Computed values

Formula & Symmetry & Theory & ΔE$_{f}$ [eV atom⁻¹] \\
\hline
VCl$_{2}$F & #70 & r²SCAN & -2.15 \\